Simulation summary

Formula	Space group	Case	measured	Method	Remark	Result
Zn3Mg2SSe4	#160	+0.8% biaxial strain in the (10-10) plane	-	r²SCAN+D3(BJ)	-	strain energy 0.969 meV atom⁻¹; average in-plane normal stress (+ tensile, − compressive) 0.836 GPa
InN	#216	-2.4% uniaxial strain along [111]	-	DFT (r2SCAN)	-	strain energy 6.085 meV atom⁻¹; σ (uniaxial, tension positive) -4.949 GPa
ordered Zr0.5Ti0.5Te2	#10	+5.4% shear strain between [010] and [100]	-	r²SCAN+rVV10	-	density of states within about 0.2 eV of the Fermi energy 0.309 states/eV per atom
Ir3V2	#71	at 12 GPa	-	r²SCAN-L	-	density of states within about 0.2 eV of the Fermi energy 0.968 states/eV per atom
ULi3O4	#139	+3% uniaxial strain along [100]	-	DFT (r2SCAN)	-	computed E_gap 1.18 eV
Sr2SbBr	#141	-	-	hybrid DFT (HSE06)	-	E_f -1.66 eV atom⁻¹
SnSi3	R3m	-1.6% biaxial strain in the (0001) plane	-	PBEsol on HSE06 bands + spin-orbit coupling	-	out-of-plane component of the electron mobility μ_n under in-plane strain (300 K) 816.6 cm²/Vs
ordered Mo0.5W0.5S3	#12	-	-	revTPSS	doubtful: it includes the strain energy of another functional's geometry	excess enthalpy over a mechanical mixture of Imma MoS3 and Imma WS3 -1.740 meV atom⁻¹
K2SeCl4	I4/mmm	-	-	hybrid DFT (HSE06)	-	volume per atom 31.3 A^3/atom
Al4Ni5Sc	#123	-	-	DFT (PBEsol)	-	bulk elastic modulus 158 GPa
ordered In0.75Al0.25N	#215	-	-	DFT (r2SCAN)	-	lowest optical-branch frequency at the BZ center (negative for an imaginary mode) 123.3 cm^-1; lattice thermal conductivity (κ_xx + κ_yy + κ_zz)/3 at 300 K 73.48 W m⁻¹ K⁻¹; orientation-averaged phonon thermal conductivity at 300 K for isotopically pure material 74.51 W m⁻¹ K⁻¹
Ga4PAsSb2	#82	on the lattice of In4PAsSb2	-	DFT (r2SCAN)	-	average distance from each atom to its closest neighbor 2.648 Å; mean bond length between the Ga site and its 4 nearest neighbours 2.721 Å
HfZrS4	P-3m1	+1.5% biaxial strain in the (0001) plane	-	r²SCAN+D3(BJ)	-	strain energy 5.126 meV atom⁻¹; average in-plane normal stress (+ tensile, − compressive) 2.478 GPa
TiOsP	P-62m	-	band gap 0 eV (C22 (Fe2P type), a metal, no gap)	DFT (LDA)	-	computed E_gap 0.00 eV
PdNiFe2	#65	on the lattice of Fe2PtPd	-	DFT (PBEsol)	-	average distance from each atom to its closest neighbor 2.650 Å; mean bond length between the Ni site and its 12 nearest neighbours 2.659 Å
Sr3OTe2	P-3m1	-	-	DFT (PBEsol)	-	volume per atom 28.5 A^3/atom
TiNbMoZn	P4mm	-3% uniaxial strain along [001], other dimensions held	-	r²SCAN+rVV10	-	density of states within about 0.2 eV of the Fermi energy 0.759 states/eV per atom; mean Fermi velocity ⟨v_F⟩ 3.073 10⁵ m/s; strain energy 10.88 meV atom⁻¹; σ (uniaxial, tension positive) -7.814 GPa
AcCsSeS	#10	-	-	DFT (r2SCAN)	-	E_f -2.14 eV atom⁻¹
GaInAg2O4	#166	2 + 2 superlattice	-	DFT (r2SCAN)	-	density 7.230 g/cc; average distance from each atom to its closest neighbor 2.078 Å; a 3.128 Å; c 75.48 Å; average nearest-neighbor distance around Ga (CN = 6) 2.043 Å; average nearest-neighbor distance around In (CN = 6) 2.142 Å
PdPt4La	#216	-	-	vdW-DF2	doubtful: it includes the strain energy of another functional's geometry	E_f -0.67 eV atom⁻¹
BaAl2Sn3	P6/mmm	-	-	SevenNet-0 (machine-learned potential)	-	bulk elastic modulus 45 GPa
SiF4	I-43m	at 6 GPa	-	PET-OMat-S+D3(BJ) (machine-learned potential)	-	volume per atom 12.2 A^3/atom
TaLuC2	#166	-	-	DFT (r2SCAN)	-	density 12.68 g/cc; average distance from each atom to its closest neighbor 2.282 Å; a 3.251 Å; c 16.31 Å; mean bond length between the Lu site and its 6 nearest neighbours 2.396 Å
Ba2Zn4Al2SiGe	Amm2	-	-	hybrid DFT (HSE06)	-	volume per atom 22.0 A^3/atom
ZnBaAsF	#129	-	-	PET-MAD-S 1.6 (machine-learned potential)	-	E_f -2.15 eV atom⁻¹
ZnSrC2O6	#148	+1.5% biaxial strain in the (10-10) plane	-	WC	-	computed lowest direct band-gap energy E_dir 4.703 eV
TiCu2Li2S4	#121	-	-	DFT (PBEsol)	-	computed E_gap 1.66 eV
ordered Mg0.75Zn0.25O	#129	-1.5% biaxial strain in the (001) plane	-	DFT (PBEsol)	-	volume per atom 9.3 A^3/atom
BaThRbCsS4	#10	on the lattice of CsRbThPbS4	-	hybrid DFT (HSE06)	without LO-TO splitting	ω_max(Γ) 295 cm^-1
CdN6	#5	at 5 GPa	-	DFT (r2SCAN)	-	static dielectric constant ε_0 15.7
LiBC	P-6m2	-	-	DFT (PBEsol)	-	volume per atom 7.6 A^3/atom
SrLa2SnO6	R-3	-	-	DFT (r2SCAN)	without LO-TO splitting	ω_max(Γ) 625 cm^-1